[PBEsol+U] Ba2CaO12PbTi4 [Fmm2, #42] (remark: doubtful: it includes the strain energy of another functional's geometry): E_mix (ref. BaPbTi2O6 and BaCaTi2O6, both Pmm2) = 0.819 meV atom⁻¹